DFT results

Cu$_{3}$O$_{4}$ (100) surface [C2/m, no. 12]; r2SCAN+U+rVV10; work function: 6.52 eV
ZrSc$_{2}$Ge$_{3}$ (103) surface [Cmcm, no. 63]; r²SCAN; work function: 4.11 eV
Ti$_{9}$O$_{2}$N$_{8}$ (10$\bar{3}$) surface [C2/m, no. 12]; r²SCAN; work function: 2.96 eV
Cu$_{2}$NiSr$_{3}$ (001) surface [Pnma, no. 62], without spin polarization; r²SCAN; work function: 2.45 eV
GaTi$_{10}$Sb$_{6}$ (2$\bar{1}$$\bar{1}$2) surface [P$\bar{3}$1m, no. 162]; r²SCAN; work function: 4.04 eV
Zr$_{4}$O$_{2}$N$_{3}$ (0001) surface [P$\bar{3}$m1, no. 164]; r²SCAN; work function: 4.45 eV
Ru$_{2}$FeTa (211) surface [Fm$\bar{3}$m, no. 225]; r²SCAN; work function: 4.10 eV
GaBeMg (201) surface [Pnma, no. 62]; r²SCAN; work function: 4.03 eV
FeWSi (012) surface [Pnma, no. 62]; r²SCAN; work function: 4.53 eV
ReTi$_{2}$ (01$\bar{1}$2) surface [P$\bar{3}$m1, no. 164]; r²SCAN; work function: 3.97 eV
Zn$_{3}$Pt (114) surface [I4/mmm, no. 139]; r²SCAN; work function: 4.77 eV
NiIn3 [P-3m1], (02-21) surface, no spin; RPBE; work function: 3.81 eV